Calculated properties

Calculations on rhombohedral CuAlCr2Se6 (R3) with PBE yield a density of states N(E) averaged over approximately EF ± 0.2 eV of 0.549 states/eV per atom, a spin polarization near the Fermi level of 51.39 % and a maximum site-projected spin moment of 2.671 μ_B.